With rev-vdW-DF2, we obtain for BH2 adsorbed on Ir(111) already carrying 7.8 F adatoms per square nanometre (1.03 nm² surface supercell) a q_Bader(ads) of 0.30 e, a change in work function due to adsorption of -0.20 eV and a highest harmonic vibrational frequency of the adsorbate of 1812 cm^-1.
Calculations on a self-supporting film (orientation (111), thickness 4.95 nm) of Al3Sc (Pm-3m) (21-layer slab) with RPBE on rescaled r²SCAN geometries (remark: this method missed its lab check on elements' work functions) yield a work function of 4.21 eV.
Calculations on a Zn atom (bonded to 5 O at 1.93 to 2.32 Å) in amorphous In-Ga-Zn-O (In:Ga:Zn = 3:1:2) (pristine structure from quench run 7) with DFT (r2SCAN) (remark: such values missed their lab check; a learned potential made the glass) yield a zinc-67 quadrupolar coupling C_Q of 21.1 MHz and an electric-field-gradient (EFG) asymmetry η of 0.47.
With ωB97M-V//r²SCAN+rVV10, we obtain for Hf(NMe2)4 adsorbed on diamond(100)-(2×1), with one H on each dimer atom (associative (non-dissociative) adsorption at 0.99 nm⁻²) (remark: not checked against measurements) an adsorption energy (negative if bound) of -0.87 eV.
Calculations on the gas-phase dissociative electron attachment e⁻ + MoCpMe(CO)3 → MoMe(CO)3 + Cp⁻ with ωB97M-V//ωB97X-D3(BJ) (remark: not checked against measurements) yield an Eth (thermochemical, 0 K) of 2.44 eV.
Calculations on an In atom (neighbours O at 2.15, 2.18, 2.20, 2.23 and 2.33 Å; H at 1.84 Å; nearest metal In at 3.15 Å; 1.84 Å from the defect) at interstitial H (charge -1; as H on metal; nearest metals In at 1.8 Å, In at 2.3 Å, Ga at 3.2 Å, Zn at 3.5 Å and Ga at 3.5 Å) in InGaZnO4 in a low-density amorphous state at 5.53 g/cm³ with r²SCAN ΔSCF (remark: not checked against measurements; a learned potential made the glass; usually not the lowest form at this charge; without the cell's charged background, about 0.2 eV higher per unit of positive charge) yield an In 3d binding energy relative to the average for indium in the defect-free film of -0.30 eV.
Calculations on an O atom (bonded to 3 Ga at 1.82 to 1.88 Å) in Ga-Zn-O in the amorphous phase (Ga:Zn at. ratio 1:1) (pristine structure from quench run 2) with HSE06 on r²SCAN geometries (remark: such values missed their lab check; a learned potential made the glass) yield a ¹⁷O quadrupolar coupling constant C_Q of 6.33 MHz.
With RPBE//r²SCAN+rVV10, we obtain for the ligand transfer F* + HCl → Cl* + HF, which hands Cl to a top Sc atom (originally bonded to 5 F) on ScF3(100) at its fivefold site (1.62 nm² cell) (remark: r2SCAN+rVV10 missed its lab check on barriers; a barrierless path may exist; a higher saddle may lie on the way; a lower path may exist; the saddle covers only a later part of the step; the saddle may be that of another motion) an ETS − EIS of 0.73 eV, a transition-state energy relative to the separated reactants of 0.38 eV and a maximum energy climb along the path through desorption, from any state to a later one of 0.73 eV.
Calculations on a-In-Zn-O (In:Zn = 1:1) containing an O_i defect (site that forms a peroxide in charge state 0, with one O bonded to Zn at 2.12 Å and In at 2.19 Å and the other to In at 2.25, 2.34 and 2.55 Å) with DFT (r2SCAN) (remark: a learned potential made the glass; not checked against measurements, and a related check on crystals missed; one site in one model; includes a lasting rearrangement of the glass) yield a charge-state transition level (0/−2) referenced to the VBM of 0.71 eV.
With r²SCAN+rVV10, we obtain for La-substituted polar orthorhombic Hf0.75Zr0.25O2 with La on 12.5% of cation sites and 3.12% of the O sites vacant to compensate it (0 GPa, Hf21Zr7La4O62 quasirandom supercell, single configuration) a ⟨Z*⟩ of La of 4.26 e, a ⟨Z*⟩ of Hf of 5.18 e, a ⟨Z*⟩ of Zr of 5.26 e and a ⟨Z*⟩ of O of -2.62 e.
With hybrid DFT (HSE06), we obtain for H in an interstitial position complexed with a C-on-O substitution in beta-Ga2O3 (C2/m) (charge-state-specific ground-state geometry) (remark: not checked against measurements) a ΔE_form at ε_vol = -1.5% (hydrostatic), q = -1, EF at VBM of 144 meV, a ΔE_form at ε_vol = +1.5% (hydrostatic), q = -1, EF at VBM of -142 meV, a strain-induced shift in formation energy under -2% in-plane biaxial strain on (001), q = -1, EF = E_VBM of 248 meV, a strain-induced shift in formation energy under +2% in-plane biaxial strain on (001), q = -1, EF = E_VBM of -327 meV, a formation energy relative to the unstrained crystal at -1% strain under [100] uniaxial stress, charge -1, Fermi energy at the valence band edge of 40 meV and a formation energy relative to the unstrained crystal at +1% strain under [100] uniaxial stress, charge -1, Fermi energy at the valence band edge of -41 meV.
With hybrid DFT (HSE06), we obtain for Ag on B's site in free-standing monolayer h-BN (remark: depends on the cell's size; a lower bound, as the guest's own compounds aren't counted; not checked against measurements) a ΔEf, neutral charge state, B-rich, Ag supplied by fcc Ag of 9.60 eV and a ΔEf, neutral charge state, N-rich, Ag supplied by fcc Ag of 6.93 eV.
Calculations on free-standing GaSe monolayer with an H adatom with hybrid DFT (HSE06) (remark: the same atoms are lower as another defect; not checked against measurements) yield a formation energy of the neutral defect relative to gas-phase H2 of 1.98 eV.
Calculations on Cu in place of one Si atom 1.9 Å below the Si-terminated NbSi2(10-12) surface with rev-vdW-DF2 (remark: this method missed its lab check on pure metals) yield a substitution energy of Cu for Si relative to bulk Cu and bulk Si of 1.51 eV and a segregation energy relative to the equivalent site 4.1 Å below the surface (negative if this site is favored) of 0.02 eV.
Calculations on H2O2 adsorbed on the bare (110) facet of Mo (coverage 0.89 per nm², reacted: split into 2 × OH (on Mo), 1 O-O bond opened) with vdW-DF2 (remark: the same calculation in r2SCAN+rVV10 missed its lab check) yield a reactive adsorption energy E_ads vs. gas-phase adsorbate (more negative = stronger binding) of -6.08 eV.
With ωB97M-V//ωB97X-D3(BJ), we obtain for the gas-phase dissociation ZnMe(NEt2)⁺ → ZnMe + NEt2⁺ (rearranged) (remark: not checked against measurements) an energy of dissociation at 0 K of 0.97 eV.
With PBEsol on r²SCAN geometries, we obtain for vacancy-assisted Au migration in TiN (Fm-3m) (N-site species + V_N pair, chemical-potential range cut off by elemental precipitation or spontaneous vacancies, stability against other compounds not imposed) (remark: the same calculation in r2SCAN missed its lab check; diffusion in real samples may be far faster) a diffusion activation energy at the equilibrium vacancy concentration under Ti-rich conditions of 3.44 eV and a diffusion activation energy at the equilibrium vacancy concentration under N-rich conditions of 5.98 eV.
Calculations on LiPdIn2 (Fm-3m) (averaged over orientations, single crystal with fully diffuse surfaces) with RPBE + a Boltzmann size-effect model (remark: not checked against measurements; its bulk resistivity comes from a calculation that missed its lab check) yield a resistivity of a 5 nm wide square wire at 295 K of 33.7 μΩ·cm, a resistivity of a 10 nm wide square wire at 295 K of 21.9 μΩ·cm, a resistivity of a 20 nm wide square wire at 295 K of 16.0 μΩ·cm and a resistivity of a 50 nm wide square wire at 295 K of 12.5 μΩ·cm.
Calculations on the gas-phase ion-pair formation e⁻ + AlMe2(OAc) → AlMe(OAc)⁺ + CH3⁻ + e⁻ with CCSD(T)//ωB97X-D3(BJ) (remark: not checked against measurements) yield an Eth (thermochemical, 0 K) of 9.64 eV.
With RPBE, we obtain for platinum cluster containing 2 atoms, supported on tungsten(110) (non-reacted adsorption configuration) (remark: the same calculation in r2SCAN+rVV10 missed its lab check) an energy of the heaped or upright form less the flat-lying form of 3.30 eV.
With B2GP-PLYP-D3(BJ)//ωB97X-D3(BJ), we obtain for the W(CO)4⁻ + CO⁺ ion-pair channel of gas-phase W(CO)5 under electron impact (remark: not checked against measurements) an Eth (thermochemical, 0 K) of 14.03 eV.
With r²SCAN+rVV10, we obtain for GaCl3 on wurtzite ZnO(0001) hydroxylated with 5.6 bridging OH per square nanometre (associative (non-dissociative) adsorption at 0.92 nm⁻²) (remark: not checked against measurements; partly dissociated, with a bond stretched by over 18%; the slab has an unscreened polarization field; counts from the monomer, though the vapour can be largely dimers; at best metastable, as a reacted form is lower in r2SCAN+rVV10; a bond of the surface opens) an adsorption energy (negative if bound) of -3.21 eV.
With harmonic transition-state theory on RPBE//rev-vdW-DF2, we obtain for the reaction SiHI2* → SiHI* + I* on Ni/Si-terminated NiSi(111) a log10(k1/s⁻¹), forward step, T = 200 °C of 11.2, a log10(k1/s⁻¹), forward step, T = 300 °C of 11.5, a log10(k1/s⁻¹), forward step, T = 400 °C of 11.7 and a log10 of the reverse reaction rate per site in s⁻¹ at unit coverages and 300 °C of 4.7.
Calculations on Mo(CO)6 adsorbed on α-cristobalite SiO2(101) with 4.9 Si-CH3 per nm² (associative (non-dissociative) adsorption at 0.61 nm⁻²) with r²SCAN+rVV10 yield a shortest adsorbate-surface C(ads)···H(surf) contact (non-bonded) of 2.69 Å.